Computed values

Al1 F6 Rh1(331) [Fm3̄m]
functional: r²SCAN
surface energy: 0.90 J/m²

C3 Hf3 N1 Sc1 [Pm3̄m]
functional: r²SCAN
calculated band gap: 0.00 eV

Ca2 S1 Te1 [R3̄m]
functional: HSE06
calculated band gap: 2.14 eV

Li6 O7 Zr2 [C2/c]
functional: r²SCAN
shear modulus: 71 GPa
Young's modulus: 178 GPa